At the PBEsol level, TiHf2GeO8 [C222] (on the lattice of Hf2SnGeO8) shows a mean electronic relative permittivity of 4.859 and a long-wavelength refractive index (mean over directions) of 2.204.